Calculated properties

According to DFT (r2SCAN), In$_{2}$Pd$_{5}$Ge (Pbam) (slab: large) has an E$_{ads}$(H) − E$_{ads}$(S) (r2SCAN) of 0.44 eV.